Simulation summary

compound & case & theory & remark & bulk energy of the parent phase with respect to monoclinic P21/c bulk [meV per cation] \\
\hline
freestanding HfO$_{2}$ membrane with (100) faces and 6 cation layers, derived from the polar oIII polymorph (Pca2_1) & c as the polar axis, uptake of 2 NH$_{3}$ per surface in a 25 Å² cell & r2SCAN+rVV10 & not checked against measurements & 44.8 \\